With MACE-MPA-0 (machine-learned potential), we obtain for GaInO3 (R-3c) a ΔH_f of -1.75 eV per atom.